Calculated properties

- MnSn2 (I4/mcm): HSE06 DOS near E_F (about ±0.4 eV) 0.446 states/eV per atom, electron spin polarization in an energy window around E_F -21.69 %, maximum local spin moment 4.263 μ_B; vs measured: ordered moment 2.3 μB (tetragonal, for Mn, neutron diffraction)
- BaCu2Si (R-3m), Li substituting for Cu, 1 in 16: HISS DOS near E_F (about ±0.4 eV) 0.288 states/eV per atom
- Cr2C (Fddd): GGA-PBEsol DOS near E_F (about ±0.4 eV) 0.786 states/eV per atom
- Y4Zn3Al (Pmmm), Hf substituting for Y (Hf_Y) (next to 2 Al and 6 Zn), 1 in 16: MS1 DOS near E_F (about ±0.4 eV) 0.696 states/eV per atom